HfZrNi6 (P63/mmc), (20-21) surface, no spin / r²SCAN / surface energy: 2.48 J/m2
SrZr2N3 (P-3m1), (01-11) surface / GGA-PBEsol / surface energy: 1.43 J/m2
4H-barium metagermanate(10-12) (P63/mmc) / r²SCAN / surface energy: 0.68 J/m2
La5Sc (Cmcm), (031) surface / DFT-LDA / surface energy: 0.96 J/m2
Cs2PdAuI5 (P4/mmm), (101) surface / r²SCAN (remark: perhaps lowered by a distortion) / surface energy: 0.05 J/m2
BeZnSn2As4(114) (I-4) / r²SCAN / surface energy: 0.83 J/m2
CaCuSF(101) (P4/nmm) / r²SCAN / surface energy: 0.75 J/m2
ScAuGe (P63mc), (10-11) surface / r²SCAN / surface energy: 1.37 J/m2
Rb2MgO2 (Ibam), (010) surface / r2SCAN+rVV10 / surface energy: 0.45 J/m2
BaPb2Hf2S7 (Cmc21), (100) surface / r²SCAN / surface energy: 0.16 J/m2
TlSbO3(0001) (P6322) / r2SCAN+rVV10 / surface energy: 0.14 J/m2
ordered Hf0.25Ti0.75N(10-11) (P63/mmc) / r²SCAN / surface energy: 2.12 J/m2
HfGeSe3(01-12) (R-3) / r2SCAN+rVV10 / surface energy: 0.43 J/m2
HfZr4N6(131) (C2/m) / r²SCAN / surface energy: 1.32 J/m2
Mg5N2Te2(100) (Pbam) / r2SCAN+rVV10 / surface energy: 0.87 J/m2
Ti4Ge3 (I-43d), (321) surface / GGA-PBEsol / surface energy: 2.10 J/m2
Hf5As4(11-20) (P63/mcm) / r²SCAN / surface energy: 1.13 J/m2
Th3Pt3Sb4(110) (I-43d), alternate slab termination / r²SCAN (remark: may be polar) / surface energy: 1.33 J/m2
Ni5Zn6Ga2 (I-43m), (321) surface, no spin / r²SCAN / surface energy: 1.58 J/m2
TlY2Pa3O12(0001) (P-3m1) / r²SCAN (remark: may be polar) / surface energy: 0.88 J/m2
La2NSeF(100) (P21/m) / r²SCAN / surface energy: 0.52 J/m2
Zr3Ir4(4-3-11) (R-3) / r²SCAN / surface energy: 2.02 J/m2
CsRb3Cd4Cl12(011) (Pm) / r2SCAN+rVV10 / surface energy: 0.34 J/m2
TmCu3I3Cl3(201) (C2/m) / r²SCAN / surface energy: 0.18 J/m2
ScPd5Sn(101) (P4/mmm) / r²SCAN / surface energy: 1.55 J/m2
B20 CoSi (P213), (100) surface, no spin / r2SCAN+rVV10 / surface energy: 2.42 J/m2
LiLa2AsO6(0001) (R-3) / r²SCAN / surface energy: 1.05 J/m2
lanthanum orthotantalate(101) (Pbca) / r²SCAN (remark: perhaps lowered by a distortion) / surface energy: 1.16 J/m2
V2Ru(114) (I4/mmm) / r²SCAN / surface energy: 3.33 J/m2
BeGeSi29N40(10-1) (Pm) / r²SCAN (remark: may be polar) / surface energy: 2.55 J/m2
Ag3AsSe4(110) (Pmn21) / r2SCAN+rVV10 / surface energy: 0.35 J/m2
Ag2Te2S (C2/m), (310) surface / r2SCAN+rVV10 / surface energy: 0.33 J/m2